crystal & case & theory & remark & isotropic component of the ¹⁷⁷Hf hyperfine tensor [MHz] & ¹⁷⁷Hf anisotropic hyperfine parameter b (A∥ = a + 2b) [MHz] \\
\hline
monoclinic hafnia & Te replacing O (TeO), charge -1, spin 1/2, on the O site with 3 Hf at a mean 2.08 Å, about C1 symmetry, nucleus: Hf with 7 O at 2.05 to 2.24 Å, 3.45 Å from the atom with the most spin & PBEsol on HSE06 geometries & hardly checked against measurements for such a metal; the orbital term is left out, and may be large; the isotropic part lacks core polarization & 7.01 & -0.36 \\